ωB97M(2) with measured sublimation enthalpies gives the reaction Rh(CH2CHCH2)(CO)2(g) + 1/2 NH3(g) → Rh(s) + 5/6 CH3CHCH2(g) + 1/2 HCN(g) + 2 CO(g) + 1/2 H2(g) (remark: the same calculation in ωB97M-V missed its lab check) a reaction enthalpy at 298 K of 1.09 eV.
ωB97M(2) with measured sublimation enthalpies predicts that the reaction RuCl2(CO)3(g) + 2 SiH(CH3)3(g) → Ru(s) + 2 SiCl(CH3)3(g) + 3 CO(g) + H2(g) (remark: the same calculation in ωB97M-V missed its lab check) has a reaction enthalpy at 298 K of -0.78 eV.
CCSD(T) with measured sublimation enthalpies and rev-vdW-DF2's formation energy of the solid gives the reaction Ti(CH3)Cl3(g) + 3 Al(CH3)3(g) → Al3Ti(s) + 7/2 C2H6(g) + 3 CH3Cl(g) a reaction enthalpy at 298 K of 0.75 eV.
CCSD(T) with measured sublimation enthalpies and rev-vdW-DF2's formation energy of the solid gives the reaction Ni(PF3)4(g) + SiHCl3(g) + H2(g) → NiSi(s) + 4 PF3(g) + 3 HCl(g) a reaction enthalpy at 298 K of 2.96 eV.
ωB97M(2) with measured sublimation enthalpies gives the reaction MoH2(EtCp)2(g) + 2 NH3(g) → Mo(s) + 6 C2H4(g) + 2 HCN(g) (remark: the same calculation in ωB97M-V missed its lab check) a reaction enthalpy at 298 K of 5.88 eV.
CCSD(T) with measured sublimation enthalpies predicts that the reaction Ir(C2H4)2(acac)(g) + 23/2 N2O(g) → Ir(s) + 2 C2H4(g) + 5 CO2(g) + 23/2 N2(g) + 7/2 H2O(g) (acac: acetylacetonate) has a reaction enthalpy at 298 K of -35.70 eV.
ωB97M-V with measured sublimation enthalpies and rev-vdW-DF2's formation energy of the solid gives the reaction Sc(acac)3(g) + 6 Al(C2H5)3(g) → Al3Sc(s) + 3 Al(C2H5)2(acac)(g) + 12 C2H4(g) + 6 H2(g) (acac: acetylacetonate) (remark: this method missed its lab check) a reaction enthalpy at 298 K of 7.82 eV.